DFT results

According to hybrid DFT (HSE06), Mg replacing Ag in stannite Ag2CdGeSe4 (I-42m, no. 121) (site fraction 1/8) (remark: doubtful: it includes the strain energy of another functional's geometry) has a substitutional energy of -1.2 eV.
At the MACE-MPA-0 (machine-learned potential) level, Cl replacing O (site 3 of 4) in Ag2CuAsO4 (P1, no. 1) (site fraction 1/16) shows a substitutional energy of 1.0 eV.
According to r²SCAN0, Sr3Al2As4 (C2/c) has a calculated energy gap of 2.7 eV.
At the DFT (r2SCAN) level, a neutral Zn self-interstitial in SrMg4AgZn2 (R-3m, no. 166) (32-atom simulation cell) shows a density of states within about 0.4 eV of the Fermi energy of 0.396 states/eV per atom.
At the HISS level, a (100)-oriented surface of Ag2SnS2Te (Cmc2_1, no. 36) (12.3 Å thick layer) shows a calculated smallest valence-to-conduction band gap at the same k-point of 2.395 eV.
At the DFT (r2SCAN) level, a neutral vacant Sb site (site 1 of 2) in a sheet of Sb3Se4 (28-atom simulation cell) shows a density of states within about 0.4 eV of the Fermi energy of 0.188 states/eV per atom.
According to DFT-PBEsol, P replacing O in Ba3SnO (Imma, no. 74) (x_P = 25%) has a mean dopant–neighbour distance over the 6 closest atoms of 2.988 angstrom and an atomic volume change ΔΩ/Ω_0 of 7.668 %.
According to DFT-PBEsol, a (101)-oriented surface of scheelite-type HfGeO4 (8.8 Å thick layer) has a calculated smallest valence-to-conduction band gap at the same k-point of 3.413 eV.
At the PET-OMat-S (machine-learned potential) level, a neutral W self-interstitial in Ta2NbWC2 (P3m1, no. 156) (24-atom supercell, referenced to the pure elements) shows a ΔE_f of 8.3 eV.
According to DFT (r2SCAN), Pd replacing Al in tau-MnAl (site fraction 1/16) has a unit-cell parameter a of 2.719 angstrom, a unit-cell parameter c of 3.672 angstrom, a mean dopant–neighbour distance over the 12 closest atoms of 2.688 angstrom and an atomic volume change ΔΩ/Ω_0 of 1.266 %.
According to DFT (r2SCAN), the (110) surface of Ti3WNi2 (P4/mmm) (6.6 Å film) has an E_vac − E_F of 4.4 eV.
According to mBEEF, Zr replacing Nb in NbGaF6 (R-3, no. 148) (site fraction 1/4) has a highest spin moment of any atom of 0.194 μ_B.